CuAu-ordered In₀.₅Al₀.₅As, temp. 600 K by r2SCAN+rVV10 -> median MFP of heat-carrying phonons 86 nm, median group velocity of heat-carrying phonons 2.3 km s⁻¹, median phonon lifetime (heat-carrying modes) 36 ps
RuBi4I2 (space group I4/m), at 600 K by r2SCAN+rVV10 -> median MFP of heat-carrying phonons 7.6 nm, median group velocity of heat-carrying phonons 1.6 km s⁻¹, median phonon lifetime (heat-carrying modes) 6.0 ps
Al₂Cu₂SeTe₃ (space group C2, #5), temp. 600 K by r2SCAN+rVV10 -> median MFP of heat-carrying phonons 72 nm, median group velocity of heat-carrying phonons 2.2 km s⁻¹, median phonon lifetime (heat-carrying modes) 30 ps
Al₃O₆Y (space group C2/c, #15), temp. 300 K by DFT (r2SCAN) -> median MFP of heat-carrying phonons 37 nm, median group velocity of heat-carrying phonons 4.3 km s⁻¹, median phonon lifetime (heat-carrying modes) 7.7 ps